DFT results

Ag₄Mg₈ZnAl₃Te₁₆ (#1), neutral vacancy on the magnesium sublattice (VMg) | DFT-r2SCAN | change of the net moment by a vacancy 0.00 μB
wurtzite-stannite copper cadmium germanium sulfide (#31), hydrogen in an interstitial position (Hᵢ) | the study of a defect in HSE06 (with r²SCAN's lattice and size correction) | defect's donor level by HSE06, below the conduction-band bottom 0.51 eV | defect's acceptor level by HSE06, above the valence-band top 1.29 eV | defect's deepest level by HSE06, from the nearer band edge 0.51 eV | formation energy of interstitial H⁺ at the valence-band top, from H2 gas, by HSE06 0.90 eV
CsAgHfTe3 (Cmcm) | DFT-HSE06 | theoretical least direct gap 0.36 eV | theoretical band gap with spin-orbit coupling 0.18 eV
Li₂GeSe₂S (#36), start: r²SCAN | GW (G0W0@r²SCAN) | theoretical band gap 3.5 eV
orthorhombic perovskite scandium aluminate | DD-r²SCANH | theoretical band gap 7.7 eV
Be₁₁NiSe₁₂(0 0 1) surface (#43) | DFT-r2SCAN | surface energy 0.3 J/m2
K₈FeSb₇S₁₆ (#5) | r²SCAN+rVV10 | theoretical band gap 1.0 eV
AgCuZnSiS₄(1 1 0) surface (#82) | r²SCAN+rVV10 | surface energy 0.7 J/m2